First-principles data

| Formula | Symmetry | System | Method | Remark | Result |
|---|---|---|---|---|---|
| hexagonal IrAl6Si2 | P-62m, hexagonal | - | DFT-LDA | - | electronic density of states near the Fermi level (within about 0.2 eV) 0.211 states/eV per atom |
| cubic Ti4P3 | I-43d, cubic | neutral interstitial nitrogen atom (N_i), 28-atom simulation cell | OFR2 | - | electronic density of states near the Fermi level (within about 0.4 eV) 0.646 states/eV per atom |
| La3N2S | P-3m1 | (11-20) surface, 9.5 Å film | DFT (PBEsol) | - | electronic density of states near the Fermi level (within about 0.2 eV) 0.319 states/eV per atom |
| SnGe3 | R3m | neutral Sn vacancy (site 2 of 2), 32-atom cell, Ge-rich | r2SCAN+SOC | doubtful: it includes the strain energy of another functional's geometry | E_form 2.76 eV |
| hexagonal Ni2Sn3 | P63/mmc, hexagonal | (0001) surface plane, 6.2 Å slab | PBEsol+DMFT | - | calculated bandgap energy 0.00 eV |
| tetragonal Ba4InO | I41/a, tetragonal | (001) surface plane, 9.0 Å slab | HSE06 hybrid DFT | - | electronic density of states near the Fermi level (within about 0.2 eV) 0.870 states/eV per atom |
| monoclinic Au4Ag2Li3 | C2/m, monoclinic | - | r2SCAN meta-GGA | - | mean interatomic distance between lithium and its 12 nearest neighbouring atoms 2.847 Å |
| tetragonal Rb2AsOF5 | I4mm, tetragonal | - | revTPSS | doubtful: it includes the strain energy of another functional's geometry | formation energy from the elements -2.34 eV/atom |
| monoclinic Ba2LaNbO6 | P21/c, monoclinic | neutral barium vacancy (V_Ba), 40-atom simulation cell | HISS | - | calculated largest gap near EF 2.404 eV; calculated E_LUMO − E_HOMO 1.575 eV; maximum local spin moment 0.750 μB |
| monoclinic Sr2Pd4BiSb | C2/c, monoclinic | - | r2SCAN+SOC | doubtful: it includes the strain energy of another functional's geometry | formation energy from the elements -0.71 eV/atom |
| orthorhombic CuGeO3 | - | boron substitutional on germanium (B_Ge), 1 of 8 replaced | rVV10 | not the ground state | net spin magnetic moment per cell 7 μB; maximum local spin moment 0.584 μB |
| orthorhombic ordered CdSe0.2Te0.8 | Imm2, orthorhombic | (010) surface plane, 11.3 Å slab | HISS | doubtful: it includes the strain energy of another functional's geometry | γ_surf 0.30 J/m2 |
| rhombohedral CaNiO3 | R-3c, rhombohedral | (11-20) surface plane, 8.0 Å slab | r2SCAN+rVV10 | - | calculated bandgap energy 0.00 eV |
| beta-V2O5 | - | iridium substitutional on vanadium (Ir_V) (4-fold site), 1 of 8 replaced | r2SCAN+D3(BJ) | - | net spin magnetic moment per cell 2 μB |
| Mg2NH | Fd-3m | - | optB88-vdW | - | calculated bandgap energy 0.94 eV |
| triclinic Y6NiBr10 | P-1, triclinic | (001) surface plane, 8.3 Å slab | DFT (PBEsol) | - | valence band maximum below the vacuum level 3.93 eV |
| orthorhombic BaBiCuS3 | Cmcm, orthorhombic | - | optPBE-vdW | - | median energy of optical excitations 4.117 eV |
| tetragonal VRhNi2 | P4/mmm, tetragonal | - | r2SCAN meta-GGA | - | unit-cell parameter a 3.569 Å; lattice parameter c 3.701 Å; mass density 9.556 g cm⁻³; mean NN distance 2.523 Å; mean interatomic distance between vanadium and its 12 nearest neighbouring atoms 2.555 Å |
| hexagonal Sr5Al6 | P-6m2, hexagonal | neutral strontium vacancy (V_Sr) (16-fold site), 33-atom simulation cell | DFT-LDA | - | electronic density of states near the Fermi level (within about 0.4 eV) 0.663 states/eV per atom |
| SrCoGe2 | R-3m | neutral Co vacancy, 32-atom cell, from the pure elements | r2SCAN meta-GGA | - | E_form 0.52 eV |
| monoclinic Sc4N2Se3 | C2/m, monoclinic | neutral scandium vacancy (V_Sc) (3-fold site), 27-atom simulation cell | r2SCAN meta-GGA | - | net spin magnetic moment per cell 3 μB; maximum local spin moment 0.639 μB |
| BaPtGa2 | R-3m | (11-20) surface, 6.4 Å film | r2SCAN meta-GGA | doubtful | electronic density of states near the Fermi level (within about 0.2 eV) 0.861 states/eV per atom |
| monoclinic Pb2O3 | P21/c, monoclinic | (001) surface plane, 7.2 Å slab | HISS | - | valence band maximum below the vacuum level 6.47 eV |
| Hf3S5Te | P3m1 | As substituting for S (site 3 of 5), 1 in 20 | HSE06+D3(BJ) | - | electronic density of states near the Fermi level (within about 0.4 eV) 0.130 states/eV per atom |
| Sc2PdAg | Fm-3m | (110) surface, 4.7 Å film | PET-OMAD-S (machine-learned potential) | - | γ_surf 1.14 J/m2 |
| CsCl-type RhIn | Pm-3m, cubic | tantalum substitutional on rhodium (Ta_Rh), 1 of 16 replaced | DFT-LDA | doubtful: it includes the strain energy of another functional's geometry | substitution energy E_sub 2.29 eV |
| monoclinic RbInP | C2/m, monoclinic | (010) surface plane, 10.4 Å slab | HSE06 hybrid DFT | - | calculated lowest direct bandgap 1.098 eV |
| orthorhombic La3Co | Pnma, orthorhombic | (001) surface plane, 13.0 Å slab | r2SCAN meta-GGA | - | electronic density of states near the Fermi level (within about 0.2 eV) 1.145 states/eV per atom |
| tetragonal Li2YLuF8 | I-4, tetragonal | - | DFT-LDA | - | average electron effective mass 0.57 m_0 |
| orthorhombic SrCaMgPSb | Cmc21, orthorhombic | - | r2SCAN meta-GGA | - | calculated largest gap near EF 1.205 eV; calculated E_LUMO − E_HOMO 1.205 eV |
| rhombohedral ordered Rb0.8K0.2H | R-3m, rhombohedral | calcium substitutional on rubidium (Ca_Rb) (site 2 of 2), 1 of 12 replaced | AM05 | - | calculated largest gap near EF 2.761 eV; calculated E_LUMO − E_HOMO 0.000 eV |
| Sc2MnNiO6 | P21/c | (010) surface, 5.3 Å film | DFT (PBEsol) | not the ground state | magnetic moment 0.50 Bohr magnetons per atom |